C16H14N4OS [P-1] by r2SCAN+rVV10 => hole effective mass along a direction 4° from [110] 2.8 m0, hole effective mass along a direction 22° from [1−10] 29 m0, valence-band hole effective mass at an angle of 12° to c 43 m0
tetragonal Sr2MgPd4In3 [#115] by DFT (r2SCAN) => lightness (L*) 87, CIELAB a* -6, CIELAB yellow-blue coordinate b* 19, C* 20